Calculated properties

Task: estimate the r2SCAN+rVV10 result for an O dangling bond (back-bonded to two Hf atoms) with added H near the amorphous HfO₂/monolayer MoS₂ interface (depth in a-HfO₂ = 1.2 Å, relative to interface 1) (remark: one site in one model; a lower structure may be missing; not checked against measurements).
Answer: binding energy (positive if bound) relative to a free H atom (Fermi level at the VBM of monolayer MoS2) 4.88 eV, binding energy (positive if bound) relative to a free H atom (Fermi level at mid-gap of monolayer MoS2) 4.01 eV and binding energy (positive if bound) relative to a free H atom (Fermi level at the CBM of monolayer MoS2) 3.15 eV

Task: estimate the transition-state theory on RPBE//r2SCAN+rVV10 result for the reaction O-H* + Si2Cl6 → O-Si(SiCl3)Cl2* + HCl (first ligand exchange; SiCl3 = trichlorosilyl) on hydroxylated rutile SnO₂(110) with terminal OH at 4.7 nm⁻² and bridging OH at 4.7 nm⁻² (surface cell area 1.29 nm²) (remark: r2SCAN+rVV10 missed its lab check on barriers; a barrierless path may exist; sensitive to the slab's thickness).
Answer: log10 of the rate of crossing the barrier in s⁻¹ (from the gas at 1 Torr, per free site, 100 °C) -20.2, log10 of the rate of crossing the barrier in s⁻¹ (from the gas at 1 Torr, per free site, 200 °C) -16.1, log10 of the rate of crossing the barrier in s⁻¹ (from the gas at 1 Torr, per free site, 300 °C) -13.4 and log10 of the rate of crossing the barrier in s⁻¹ (from the gas at 1 Torr, per free site, 400 °C) -11.4

Q: What does harmonic transition-state theory on optB88-vdW//rev-vdW-DF2 give for the step in which adsorbed AlH(CH₃)₂ and adsorbed RuF₅ react to give adsorbed AlH(CH₃)₂F and adsorbed RuF₄ on Al/Ru-terminated RuAl(110) (remark: the same calculation in rev-vdW-DF2 missed its lab check on barriers; close to its periodic image, so may depend on the cell's size; only an estimate, as no saddle converged)?
A: The log10 of the forward rate constant in s⁻¹ (200 °C, per site at unit coverages) is 3.1, the log10 of the forward rate constant in s⁻¹ (300 °C, per site at unit coverages) is 4.9, the log10 of the forward rate constant in s⁻¹ (400 °C, per site at unit coverages) is 6.1 and the log10 of the backward rate constant in s⁻¹ (300 °C, per site at unit coverages) is -4.1.

Q: What does rev-vdW-DF2 give for SiH3SiH2SiH2 adsorbed on Co/Si-terminated CoSi(100) precovered with 3.4 CH2CHCH2 per nm² (1.17 nm² cell) (remark: the layer rearranges into a higher form than its reference, and a lower one may exist)?
A: The shortest bond from adsorbate Si to surface Co is 2.25 Å, the shortest bond from adsorbate Si to surface Si is 2.45 Å, the shortest bond from adsorbate H to surface Co is 1.52 Å, the longest Si-H bond length within the adsorbate is 1.79 Å and the longest Si-Si bond length within the adsorbate is 2.54 Å.

Q: What does r2SCAN-D4/SMD//B3LYP-D4 give for aqueous germanium–germanium bond oxidation in the Ge(OH)F₂–GeH₃ cluster model of Ge with peracetic acid as the oxidant (3 further explicit waters, etchant at 1 mol/L, a second alternative to the lowest path found, multistep oxidation) (remark: this method missed its lab check; rough, as a constrained structure stands in for a saddle; ωB97M-V's barriers for Ge and SiGe are far above those from measured etch rates)?
A: The Gibbs energy barrier at 25 °C (largest rise from the reactants or any minimum reached first) is 63.7 kJ/mol.

Task: estimate the ωB97M-V/C-PCM//B3LYP-D4 result for the aqueous cleavage of the V-O bond of VO(OH)2-OVO(OH)2 (a cluster model of V2O5) by HF2⁻ (3 further explicit waters, etchant at 1 mol/L, a path on which the metal first binds the new group) (remark: this method missed its lab check; the metal has fewer neighbors than in many solids, so may react far more easily than its film; the metal may hold too few waters; ωB97M-V's barriers on metals are below measured ones; forms with a further bridge, which can be much lower, were left out).
Answer: Gibbs energy barrier at 25 °C (largest rise from the reactants or any minimum reached first) 31.9 kJ/mol and log10 of the Eyring rate per bond in s⁻¹ (25 °C, 1 mol/L of etchant) 7.2

Q: What does rev-vdW-DF2 give for an ordered monolayer of the alkene C13H27N (Si-H* + R-CH=CH2 → Si-CH2CH2R*, R = 11-aminoundecyl) on H-terminated Si(111) (one H per surface Si atom) (packing density 3.13 molecules/nm², 2 per supercell)?
A: The number of gauche bonds in the tails is 0 per cell, the mean number of bonds to the surface is 1 per molecule and the mean bond length from the molecule's C to the surface's Si is 1.92 Å.

Task: estimate the r2SCAN-D4//ωB97X-D3(BJ) result for the gas-phase abstraction MoCp2Cl2 + CH3 → MoCp2Cl + CH3Cl (remark: the same calculation in ωB97M-V missed its lab check on transition metals' reaction enthalpies).
Answer: reaction enthalpy at 298 K -44.5 kJ/mol